Simulation summary

At the DD-PBE0 on HSE06 geometries level, an Y–H defect pair (Y_Ti–H_i) in anatase titanium dioxide (I41/amd, tetragonal) (charge +1, spin 1/2, about Cs symmetry, nucleus: Ti with 6 O at 1.83 to 2.13 Å, 2.13 Å from the atom with the most spin) (remark: a lower, rearranged state exists) shows an isotropic hyperfine parameter a for ⁴⁷Ti of 2.56 MHz, a ⁴⁷Ti anisotropic hyperfine coupling b (A∥ = a + 2b) of -0.13 MHz, a quadrupole coupling constant eQV_zz/h for titanium-47 of 29.3 MHz and a N↑ − N↓ in the atom's Voronoi cell of -0.019 electrons.
According to HSE06, Tc substituting for Ti (Tc_Ti) in tetragonal strontium titanate (charge 0, spin 3/2, about C1 symmetry, nucleus: Ti with 6 O at 1.88 to 2.05 Å, 3.9 Å from the atom with the most spin, mean of 3 alike) (remark: hardly checked against measurements for such a metal; some of the distortion may be the host's own) has an isotropic hyperfine parameter a for ⁴⁷Ti of 0.86 MHz and a ⁴⁷Ti anisotropic hyperfine coupling b (A∥ = a + 2b) of -0.06 MHz.